First-principles data

HSE06 on r²SCAN geometries predicts that a Zn atom (neighbours O at 1.91, 1.94, 1.97 and 2.02 Å; nearest metal Zn at 2.97 Å; 3.43 Å from the defect) at an O vacancy (charge +1; the missing O was bonded to 2 Ga and 1 Zn; nearest metals Ga at 1.6 Å, Zn at 1.8 Å, Ga at 2.1 Å, Zn at 3.4 Å and Zn at 3.4 Å) in a-GaZnO (Ga:Zn = 1:5) (remark: a learned potential made the glass; this form is never the stable one in HSE06) has a s-orbital spin population in the atom's PAW sphere of -0.002 electrons, a l = 1 projected spin population in the atom's PAW augmentation sphere of -0.002 electrons and a d component of the site-projected spin magnetisation (PAW sphere) of 0.001 electrons. r²SCAN gives an In atom (neighbours O at 2.16, 2.21, 2.30, 2.30 and 2.46 Å; nearest metal Zn at 3.11 Å; 2.21 Å from the defect) with the most spin in its sphere at an O vacancy (charge +1; the missing O was bonded to 1 In and 2 Zn; nearest metals Zn at 2.1 Å, Zn at 2.2 Å, In at 2.2 Å, Zn at 3.5 Å and In at 5.0 Å) in amorphous InGaZnO4 of low density (5.24 g/cm³) (remark: a learned potential made the glass; this form is never the stable one in HSE06) a s-orbital spin population in the atom's PAW sphere of 0.125 electrons, a l = 1 projected spin population in the atom's PAW augmentation sphere of 0.056 electrons and a d component of the site-projected spin magnetisation (PAW sphere) of 0.004 electrons. HSE06 on r²SCAN geometries predicts that an H atom (neighbours Zn at 1.67 Å (which has 3 O), Zn at 1.73 Å (4 O); nearest O at 2.38 and 2.52 Å) with the most spin in its sphere at interstitial H (charge 0; as H on metal; nearest metals Zn at 1.7 Å, Zn at 1.7 Å, In at 3.0 Å, Ga at 3.3 Å and Zn at 3.7 Å) in amorphous oxide with a metal composition of In:Ga:Zn = 5:1:6 (remark: a learned potential made the glass; the structure isn't a minimum in HSE06; this form is never the stable one in HSE06) has a s-orbital spin population in the atom's PAW sphere of 0.176 electrons. HSE06 on r²SCAN geometries predicts that an O atom (neighbours Zn at 1.92 Å (which has 3 O), Zn at 1.93 Å (4 O), Zn at 2.01 Å (4 O), In at 2.13 Å (6 O); 2.42 Å from the defect) with the most spin in its sphere at interstitial H (charge 0; as H on metal; nearest metals Zn at 1.6 Å, Zn at 1.7 Å, Zn at 2.8 Å, In at 2.9 Å and Zn at 3.4 Å) in a-InZnO (In:Zn = 1:3) (remark: a learned potential made the glass; the structure isn't a minimum in HSE06; this form is never the stable one in HSE06) has a s-orbital spin population in the atom's PAW sphere of 0.005 electrons and a l = 1 projected spin population in the atom's PAW augmentation sphere of 0.178 electrons. LAK on r²SCAN geometries predicts that a Zn atom (neighbours O at 1.95, 2.01, 2.06, 2.09 and 2.30 Å; nearest metal Zn at 2.81 Å; 7.2 Å from the defect) at an O vacancy holding one H (charge 0; as H on metal; the missing O was bonded to 4 Zn; nearest metals Zn at 1.7 Å, Zn at 2.0 Å, Zn at 2.3 Å, Zn at 2.7 Å and Zn at 3.2 Å) in amorphous Ga-Zn oxide (Ga:Zn = 1:2) (remark: a learned potential made the glass; it may ionize in a larger cell; this form is never the stable one in HSE06) has a s-orbital spin population in the atom's PAW sphere of 0.003 electrons, a l = 1 projected spin population in the atom's PAW augmentation sphere of 0.002 electrons and a d component of the site-projected spin magnetisation (PAW sphere) of 0.001 electrons. HSE06 on r²SCAN geometries predicts that a Ga atom (neighbours O at 1.88, 1.89, 1.95, 1.98 and 2.04 Å; nearest metal Ga at 2.84 Å; 3.56 Å from the defect) at an O vacancy (charge +1; the missing O was bonded to 3 Ga; nearest metals Ga at 1.8 Å, Ga at 1.8 Å, Ga at 1.9 Å, Ga at 3.4 Å and Ga at 3.5 Å) in Ga2O3 (amorphous) (remark: a learned potential made the glass; this form is never the stable one in HSE06) has a s-orbital spin population in the atom's PAW sphere of 0.002 electrons, a l = 1 projected spin population in the atom's PAW augmentation sphere of 0.002 electrons and a d component of the site-projected spin magnetisation (PAW sphere) of 0.001 electrons. LAK on r²SCAN geometries predicts that a Zn atom (neighbours O at 1.89, 1.92, 2.13 and 2.14 Å; H at 1.93 Å; nearest metal Ga at 2.88 Å; 1.93 Å from the defect) at interstitial H (charge 0; as H on metal; nearest metals Zn at 1.8 Å, Zn at 1.9 Å, Zn at 2.8 Å, Zn at 3.1 Å and Ga at 3.3 Å) in a-GaZnO (Ga:Zn = 2:1) (remark: a learned potential made the glass; this form is never the stable one in HSE06) has a s-orbital spin population in the atom's PAW sphere of -0.010 electrons, a l = 1 projected spin population in the atom's PAW augmentation sphere of -0.002 electrons and a d component of the site-projected spin magnetisation (PAW sphere) of 0.035 electrons. HSE06 on r²SCAN geometries predicts that an O atom (neighbours Ga at 1.83 Å (which has 3 O), In at 2.24 Å (6 O), In at 2.36 Å (7 O), In at 2.59 Å (6 O); 2.9 Å from the defect) at an O vacancy (charge +1; the missing O was bonded to 1 In and 2 Ga; nearest metals Ga at 1.7 Å, Ga at 1.7 Å, In at 2.6 Å, In at 3.6 Å and In at 3.9 Å) in a-InGaO (In:Ga = 1:1) (remark: a learned potential made the glass; this form is never the stable one in HSE06) has a s-orbital spin population in the atom's PAW sphere of 0.006 electrons and a l = 1 projected spin population in the atom's PAW augmentation sphere of 0.105 electrons.